{"compound": "grain-boundary Co in fcc Cu (Σ27 symmetric tilt, (115) plane, [11̄0] axis)", "system": "solute coverage of one atom per 1.00 nm²", "method": "r2SCAN", "remark": "this method missed its lab check", "energy change on moving the solute from a substitutional site in bulk Cu to the most stable segregation site [eV]": -0.02}